Calculated properties

[DD-PBE0 on HSE06 geometries] wurtzite GaN in P63mc, Mn on Ga's site next to a vacancy of N, charge +3, spin 2, about Cs symmetry, nucleus: Mn with 3 N at 1.88 to 1.91 Å, part of the defect and with the most spin (remark: transition-metal guests' couplings missed their lab check; the orbital term is left out, and may be large): ⁵⁵Mn isotropic hyperfine coupling constant = 69.0 MHz, dipolar part T of the ⁵⁵Mn hyperfine interaction (A∥ = a_iso + 2T) = 18.7 MHz
[ωB97M-V//ωB97X-D3(BJ)] gas-phase dissociation PH2(hmds)⁺ → PH(hmds)⁺ + H, hmds: bis(trimethylsilyl)amido (remark: not checked against measurements): ΔE_diss(0 K) = 1.99 eV
[r2SCAN on r2SCAN+rVV10 geometries] pristine Pd(111), O atom (in O2; bonded to O, and to Pd of the surface) of reacted O3 (split into O2 (on Pd) and O (on Pd)), coverage = 0.95/nm2 (remark: other products may be lower): Bader effective charge of oxygen in the ground state = -0.29 e, final-state Bader charge of O, including the core-hole charge = -0.27 e, change in adsorbate Bader electron population from the ground state to the core-hole state (overestimates electron transfer) = 0.91
[B3LYP-D4/C-PCM with no outer waters] aqueous-phase [VO(C4H4O6)(OH)(H2O)2], distorted octahedral, singlet, ligand bound by 1 alcohol O and 1 carboxyl O, protonated at alcohol O and carboxyl O; ligand, in any protonation state: L-tartrate: maximum harmonic frequency ω_max = 3834 cm-1
[r2SCAN+rVV10] one Y atom on free-standing monolayer 1T-HfSe2 with two Se vacancies, one in each face and as close as they can be, where it lands: Y Bader charge = 1.26 e, d_min(Y–Se) = 2.70 angstrom, d_min(Y–Hf) = 3.09 angstrom
[r2SCAN meta-GGA] amorphous In-Ga oxide (In:Ga = 2:1), O atom (neighbours Ga at 1.98 Å (which has 5 O), In at 2.14 Å (5 O), In at 2.18 Å (6 O), In at 2.27 Å (6 O)), defect-free, quenched sample 8 (remark: not checked against measurements; a learned potential made the glass): initial-state contribution to the O 1s binding energy shift from the average over O atoms in the defect-free film = -0.05 eV
[GGA-PBEsol] diffusion of the pair of substitutional Sn and a vacancy on Si sites along the (211) twin boundary in C11b MoSi2 (remark: not checked against measurements): diffusion barrier along [1-20] = 2.24 eV, diffusion barrier along [21-5] = 2.24 eV, lowest activation energy for migration along the boundary minus that in the bulk = 1.38 eV
[HSE06 hybrid DFT] corundum (aluminum(III) oxide), Ca_Al–Si_Al complex, minimum-energy configuration at every charge state (remark: its two charges lie on unlike sites or axes; not checked against measurements): ε(0/-2) − E_VBM at ΔV/V = -1.5% (hydrostatic) = 7.526 eV, ε(0/-2) − E_VBM at ΔV/V = +1.5% (hydrostatic) = 7.205 eV, Fermi level above EV at which the stable charge state changes between 0 and -2, with -2% biaxial strain in the (001) plane = 7.688 eV, Fermi level above EV at which the stable charge state changes between 0 and -2, with +2% biaxial strain in the (001) plane = 6.790 eV, (0/-2) charge transition level above the VBM at -1% strain under uniaxial stress along [100], most favorable defect orientation = 7.413 eV, (0/-2) charge transition level above the VBM at +1% strain under uniaxial stress along [100], most favorable defect orientation = 7.252 eV
[PBEsol ΔSCF on r2SCAN+rVV10 geometries] AlN(0001) with 75% F coverage relative to the top-layer Al sites, surface F atom (bonded to Al; level with the adsorbate-free surface's top heavy atom; one of 5 alike) beside intact adsorbed SiCl4, coverage = 1.00/nm2 (remark: its lab check passed, but had no case like this; the slab has an unscreened polarization field; the slab's own field lowers the top's lines by roughly 0.55 eV against the substrate's; at best metastable, as a reacted form is lower; a bond of the surface opens): F 1s binding energy (referenced to the vacuum level of the adsorbate-free surface, calibrated to one measured line) = 690.00 eV
[HSE06 on r2SCAN geometries] amorphous Ga-Zn oxide (Ga:Zn = 2:1), Ga atom (bonded to 4 O; 4.00 Å from the defect) at an O vacancy (charge 0; the missing O was bonded to 2 Ga and 2 Zn; nearest metals Zn at 2.1 Å, Ga at 2.2 Å, Ga at 2.2 Å, Zn at 2.3 Å and Ga at 3.5 Å) (remark: such values missed their lab check; a learned potential made the glass; the sign means little, as η is near 1): C_Q(⁷¹Ga) = 18.7 MHz
[DD-PBE0 on HSE06 geometries] 4H-carborundum in #186, vanadium substituting for Si neighboring H at an interstitial site, 4H polytype, charge 0, spin 1, on the quasi-cubic site of Si, about Cs symmetry, nucleus: Si with 4 C at 1.84 to 1.89 Å, 3.12 Å from the atom with the most spin, mean of 2 alike: site spin magnetisation (Voronoi-cell integration) = 0.007 electrons
[binary-encounter-Bethe (BEB) theory on G0W0 levels//ωB97X-D3(BJ)] gaseous MoCl2(PMe3)2, name: dichlorobis(trimethylphosphine)molybdenum (remark: not checked against measurements; a ground state's spin is unsure): σ_ion (total, electron impact, 8 eV) = 0.343 Å², σ_ion (total, electron impact, 10 eV) = 1.49 Å², σ_ion (total, electron impact, 12 eV) = 4.23 Å², σ_ion (total, electron impact, 15 eV) = 9.68 Å², σ_ion (total, electron impact, 20 eV) = 19.7 Å², σ_ion (total, electron impact, 30 eV) = 32.7 Å²
[GGA-PBEsol] hydroxylated α-cristobalite SiO2(101) (single silanols, 4.9 OH/nm²), band of the Mo-N stretch of NH2 bonded to Mo (mixed with the motion of the slab's own bonds; one mode per cell) at the reacting site after the step O-MoOCl3* + NH3 → O-MoOCl2(NH2)* + HCl (earlier: MoOCl4 binds at O-H and loses Cl as HCl), cell area 1.6 nm² (remark: such values missed their lab check in r2SCAN+rVV10; the product may have lower forms; less sure, as it couples to atoms that were held): harmonic normal-mode frequency = 719 cm-1
[harmonic transition-state theory on optB88-vdW//rev-vdW-DF2] SiH4(a) → SiH3(a) + H(a) on the Rh(211) surface with a preadsorbed chlorine density of 5.6 atoms/nm², surface cell area 1.07 nm² (remark: the same calculation in rev-vdW-DF2 missed its lab check on clean surfaces' barriers; an adsorbed state may be short-lived; only a state on top of the layer, and a chemisorbed one may have been missed; it may split as it lands; no saddle, as the path falls straight to the products): log10(kf/s⁻¹) at 200 °C = 11.3, log10(kf/s⁻¹) at 300 °C = 11.2, log10(kf/s⁻¹) at 400 °C = 11.2
[LAK on r2SCAN geometries] amorphous oxide of Ga and Zn in the atomic ratio 1:1, Ga atom (bonded to 5 O at 1.81 to 2.03 Å), pristine structure from quench run 3 (remark: such values missed their lab check; a learned potential made the glass): C_Q(⁷¹Ga) = -17.9 MHz
[r2SCAN+rVV10] wurtzite Ga0.67Sc0.33N(0001) film sandwiched between two Mo(110) electrodes under short-circuit boundary conditions, 8 cation planes thick, ordered alloy with zigzag chains of the rarer cation, bcc Mo strained to fit the film, single domain, at the interface that the polarization points away from (remark: not checked against measurements; the electrode is strained by up to 5.2%; an interface reacted): interfacial Sc–Mo contact density (Sc in the film, Mo in the electrode) = 15.3 per nm², minimum Sc(film)–Mo(electrode) interatomic distance d_min = 2.76 angstrom, interatomic distance averaged over Sc(film)···Mo(electrode) contacts = 3.33 angstrom
[LAK on r2SCAN geometries] rutile GeO2 (P42/mnm) with H on 3.12% of the O sites (2.2×10²¹ cm⁻³), periodic array of neutral dopants, at the undoped r2SCAN lattice, no spin-orbit coupling (remark: not checked against measurements; its carriers are neither clearly free nor bound): change in VBM energy due to doping, with the host atom cores as reference = -0.096 eV, spectral weight PKm(k) of the valence band edge state = 94 %, fraction of the valence band edge state on hydrogen = 0.0 %, ΔEC on doping (host-core aligned) = 0.328 eV, conduction-band-edge spectral weight after doping = 93 %, percentage contribution of hydrogen to the conduction band minimum (CBM) = 2.1 %
[RPBE] diffusion of cobalt along a Σ7 (321)[-111] symmetrical tilt grain boundary in face-centered cubic copper (remark: the same calculation in r2SCAN missed its lab check): ΔE_seg (reference: most stable solute site in bulk Cu, negative = segregation favored) = 0.00 eV
[ωB97M-V//r2SCAN+rVV10] fluorinated anatase TiO2 (001) surface bearing 4.7 terminal F/nm², etch step HF(g) → F (on 1 Ti) + H (on 1 O), with the surface's Ti-F formed (HF splitting its H-F bond, starting over Ti and O), 1.28 nm² surface cell (remark: not checked against measurements): ΔE‡ relative to the adsorbed state = 0.11 eV, saddle-point energy relative to the separated reactants = -0.21 eV, activation energy of the reverse reaction = 0.67 eV, overall activation barrier (maximum energy increase from any state to a subsequent one) = 0.11 eV
[DD-PBE0 on r2SCAN geometries] cobalt interstitial in amorphous GeS2, net charge 0, mean of per-cell minimum-energy sites (remark: not checked against measurements; a learned potential made the glass; the guest binds to a flaw of the glass in some cells): insertion energy relative to an isolated Co atom = -4.33 eV
[dielectric-dependent range-separated hybrid r2SCAN] Zr on S's site in free-standing monolayer 2H-MoS2 (remark: such values missed their lab check): (0/+) defect level above the top of the valence band = 0.64 eV, donor ionization energy (0/+) = 2.11 eV, vacuum-aligned ε(+1/0) = -6.02 eV, acceptor ionization energy (-/0) = 2.76 eV, (-/0) defect level below the bottom of the conduction band = -0.01 eV, vacuum-aligned ε(0/-1) = -3.90 eV
[r2SCAN molecular dynamics] GaSb in F-43m, recoiling Ga atom, bonded to 4 Sb, 144-atom cell at 0 K, kicked along [1 1 0.17], 28° from pointing at a bonded neighbour, on a line that passes 0.5 Å from the Ga atom 4.3 Å ahead (remark: not checked against measurements): stored defect energy after relaxation (11.9 eV PKA) = 4.66 eV
[LAK on r2SCAN geometries] non-crystalline In–Ga–Zn oxide with [In]:[Ga]:[Zn] = 2:1:2, O atom (bonded to 3 In and 1 Zn; 2.97 Å from the defect) at interstitial H (charge -1; as a hydroxyl; nearest metals In at 2.7 Å, Zn at 2.7 Å, Zn at 2.7 Å, Ga at 2.9 Å and Zn at 3.0 Å) (remark: such values missed their lab check; a learned potential made the glass; metals trap two of the electrons, and in HSE06 such forms are almost never as stable as charge +1; includes a lasting rearrangement of the glass): C_Q(¹⁷O) = 3.99 MHz
[r2SCAN with half a core hole] non-crystalline In–Ga–Zn oxide with [In]:[Ga]:[Zn] = 2:1:3, O atom (neighbours Zn at 2.00 Å (which has 4 O), Zn at 2.02 Å (4 O), Zn at 2.07 Å (4 O), In at 2.12 Å (4 O); 2.32 Å from the defect) at an O vacancy (charge +2; the missing O was bonded to 2 In and 1 Zn; nearest metals Zn at 2.1 Å, In at 2.4 Å, In at 2.8 Å, Zn at 3.1 Å and Zn at 3.1 Å) (remark: such values missed their lab check; a learned potential made the glass; includes a lasting rearrangement of the glass): O K-edge absorption onset shift relative to the same atom without the defect = 0.13 eV, O K-edge NEXAFS centroid shift referenced to the same atom without the defect = -0.28 eV